Computed values

Within r2SCAN+U+rVV10, monoclinic PbFeBr5 (C2/c) is found to have an electron density-of-states effective mass of 13 m_0, a CB effective density of states at 300 K of 1.2e+21 cm⁻³, a gap to the next-higher conduction band in the same spin channel of 0.00 eV, a mh of 0.68 m_0, a density-of-states mass md* for holes of 2.1 m_0 and a Nv at 300 K of 7.5e+19 cm⁻³.
Within r2SCAN+rVV10, triclinic C3H3O2N4I (P-1) is found to have a ⟨q_Bader⟩(C) of 0.49 e, a ⟨q_Bader⟩(H) of 0.10 e, a ⟨q_Bader⟩(O) of -0.49 e, a ⟨q_Bader⟩(N) of -0.30 e and a ⟨q_Bader⟩(I) of 0.40 e.
Within r2SCAN, monoclinic Cs2MgBe2S4 (C2/m) is found to have a hull distance of 43 meV per atom, a cohesion energy of 3.86 eV/atom and a ρ of 3.57 g/cc.
monoclinic Zr4Ru2In5 (P2/m) was studied in r2SCAN, where its In 5p PDOS per atom integrated over occupied states equals 2.1 and its In 5p-band center vs. EF (occupied states) equals -2.77 eV.
rhombohedral SrRh2Cu (R3m) was studied in r2SCAN, where its wavelength at the reflectance minimum equals 700 nm and its dip reflectivity R_dip equals 46 %.
Within r2SCAN+rVV10 shifted to the HSE06 gap, monoclinic Tl3Er2YSe6 (C2/m) (remark: 4f levels left out) is found to have a theoretical absorption onset energy minus bandgap of 1.29 eV, a photon energy hν at the 10 per micron onset of direct absorption of 3.42 eV, an α_direct at λ = 589 nm of 0.00 per μm and an ideal solar cell efficiency for a 0.5 μm thick absorber with direct absorption only of 3.0 %.
Within r2SCAN, La2CuAu3Si4 (P-4m2) is found to have an electronic density of states N(EF) with SO coupling of 0.35 per eV per atom.
Within r2SCAN, cubic Ni8FeS8 (Fm-3m) is found to have a mean Ni Bader volume of 11.0 Å^3, a mean Fe Bader volume of 10.7 Å^3 and a mean S Bader volume of 18.8 Å^3.
Within r2SCAN+rVV10, TlHg6Se4Br5 (I4/m) is found to have a theoretical minimum direct band gap of 2.17 eV and a theoretical band gap including spin-orbit coupling of 1.98 eV.
Within r2SCAN+rVV10, triclinic C6H6B2O4F2 (P-1) is found to have a ⟨q_Bader⟩(C) of -0.04 e, a ⟨q_Bader⟩(H) of 0.46 e, a ⟨q_Bader⟩(B) of 2.31 e, a ⟨q_Bader⟩(O) of -1.44 e and a ⟨q_Bader⟩(F) of -0.70 e.
Within r2SCAN+U, triclinic Fe2Ti3W(PO4)6 (P1) is found to have a B/G of 2.95, a compressional wave velocity of 7.20 km/s, a transverse elastic wave velocity vt of 3.48 km/s, an average elastic wave velocity vm of 3.91 km/s, a Debye temperature TD of 502 K and a minimum phonon thermal conductivity of 1.5 W/(m K).
Within r2SCAN, orthorhombic V2Rh5Ir (Amm2) is found to have a shear elastic modulus of 149 GPa, a Young's modulus of 382 GPa, a Poisson's coefficient ν of 0.28, a ρ of 12.5 g/cc, an inverse volume compressibility of 290 GPa and an AU of 0.18.